NH3* + O* → NH2* + OH* on Rh(111) by harmonic transition-state theory on r2SCAN+rVV10//rev-vdW-DF2 (remark: the same calculation in rev-vdW-DF2 missed its lab check on barriers; the slab's lower magnetic state isn't used) => log10 of the reverse rate constant in s⁻¹ at 300 °C, per site at unit coverages 7.1